Calculated properties

[DFT (r2SCAN)] ZnB12H12 in C2/c, monoclinic: ρ_calc = 1.31 g/cm³, signed distance to the hull of all other phases (positive above) = -82 meV/atom, atomisation energy per atom = 4.33 eV per atom
[DFT (r2SCAN)] Zr2ZnSi2 in Pmmn: ρ_calc = 5.76 g/cm³, signed distance to the hull of all other phases (positive above) = 155 meV/atom, atomisation energy per atom = 5.07 eV per atom, DOS at EF = 0.57 per eV per atom
[r2SCAN+rVV10] Se5S in P1, triclinic: ρ_calc = 4.45 g/cm³, signed distance to the hull of all other phases (positive above) = 39 meV/atom, atomisation energy per atom = 2.73 eV per atom
[DFT (r2SCAN)] Ca2MoRe2O12 in C2/c, monoclinic: ρ_calc = 5.06 g/cm³, signed distance to the hull of all other phases (positive above) = 25 meV/atom, atomisation energy per atom = 5.82 eV per atom
[DFT (r2SCAN)] MgAl2SnN4 in I-4, tetragonal: ρ_calc = 4.38 g/cm³, signed distance to the hull of all other phases (positive above) = 38 meV/atom, atomisation energy per atom = 4.94 eV per atom
[DFT (r2SCAN)] Ba2CaH6 in Cmce, orthorhombic: ρ_calc = 3.14 g/cm³, atomisation energy per atom = 2.81 eV per atom
[DFT (r2SCAN)] W5Pt2 in I4/mmm, tetragonal, ISPIN = 1: ρ_calc = 19.74 g/cm³, atomisation energy per atom = 7.36 eV per atom, DOS at EF = 0.424 per eV per atom
[r2SCAN+rVV10] Ba2SiTe4 in P2_1/m, monoclinic: ρ_calc = 5.20 g/cm³, signed distance to the hull of all other phases (positive above) = 3 meV/atom, atomisation energy per atom = 4.04 eV per atom; vs experimental value: density 5.22 g/cm³ (monoclinic)
[DFT (PBEsol)] CuSb in P6_3/mmc, hexagonal: ρ_calc = 8.17 g/cm³, DOS at EF = 0.46 per eV per atom
[DFT (r2SCAN)] SnO(SO4) in C2/c, monoclinic: ρ_calc = 4.34 g/cm³, signed distance to the hull of all other phases (positive above) = 42 meV/atom, atomisation energy per atom = 4.41 eV per atom
[DFT (r2SCAN)] MoReIr2 in Pmm2, orthorhombic: ρ_calc = 19.10 g/cm³, signed distance to the hull of all other phases (positive above) = 7 meV/atom, atomisation energy per atom = 7.21 eV per atom, DOS at EF = 0.45 per eV per atom
[r2SCAN+rVV10] Ag3Al5S9 in P1, triclinic, ISPIN = 1: ρ_calc = 3.44 g/cm³, atomisation energy per atom = 4.23 eV per atom
[DFT (r2SCAN)] La6WN8 in Fm-3m, cubic: ρ_calc = 7.01 g/cm³, atomisation energy per atom = 5.98 eV per atom
[DFT (r2SCAN)] MgTa2N4 in Fd-3m, cubic: ρ_calc = 8.66 g/cm³, signed distance to the hull of all other phases (positive above) = 32 meV/atom, atomisation energy per atom = 6.52 eV per atom
[DFT (r2SCAN)] Ca3Ho3MnBi2 in P-62m, hexagonal: ρ_calc = 6.59 g/cm³, signed distance to the hull of all other phases (positive above) = 89 meV/atom, DOS at EF = 0.51 per eV per atom
[DFT (r2SCAN)] TiN in P63/mmc: ρ_calc = 5.35 g/cm³, atomisation energy per atom = 6.61 eV per atom, DOS at EF = 0.375 per eV per atom; vs experimental value: TiN (face-centred cubic, Fm-3m): density 5.43 g/cm³; TiN (rock-salt, Fm-3m): cohesive energy 6.7 eV per atom